DFT results

Crystal & Space group & System & Method & Remark & CBM depth below vacuum [eV] & expt. \\
\hline
BiF3 & Pnma & (100) surface, 6.5 Å film & HSE06 & - & 2.51 & - \\
Ga3In2PAs4(100) & Imm2 & thickness t = 8.2 Å & PBEsol & - & 4.04 & - \\
scheelite-type CsTcO4 & I41/a & (001) surface, 13.9 Å film & SOGGA & - & 3.36 & - \\
Ba2BiNbO6 & C2/m & (010) surface, 12.0 Å film & PBEsol & - & 2.60 & - \\
Cs2GeI4(100) & I4/mmm & thickness t = 11.6 Å & HSEsol & - & 3.55 & - \\
AuAgRb2H6(100) & I4/mmm & thickness t = 5.8 Å & HSE06 & - & 1.49 & - \\
wurtzite AlAs(11-20) & P6_3mc & thickness t = 6.0 Å & r2SCAN & - & 4.36 & AlAs (zincblende, F-43m): electron affinity 3.51 eV (298 K) \\
PbSnO3 & R-3c & (11-20) surface, 11.6 Å film & r2SCAN & - & 4.17 & - \\
NiBaGe(001) & Cmce & thickness t = 3.9 Å & HSE06 & doubtful: this k-mesh is coarse for a metal & 3.53 & - \\
Sn2Cd2MgSe5(11-20) & R3m & thickness t = 4.1 Å & PBEsol & - & 3.54 & - \\
Sr2Sb2Te & - & (101)-cut slab, thickness ≈ 12 Å, indices referred to the ordered cell, Bi substituted for the outermost Sb & PBEsol & - & 2.52 & - \\
NbTl2CsTe4(001) & I-42m & thickness t = 13.5 Å & r2SCAN+D3(BJ) & - & 3.61 & - \\
BeCa2N2(100) & I4/mmm & thickness t = 7.0 Å & TASK & - & 0.96 & - \\
RuMo2Te4(010) & P-1 & thickness t = 13.9 Å & HSEsol & - & 4.34 & - \\
CuAsSe2 & Pnma & sheet, 1 layer & TASK & - & 4.19 & - \\
Ag2SnSe3 & - & (010) film, about 13 Å thick ({110} on the underlying cubic axes) & HSE06 & doubtful & 5.04 & - \\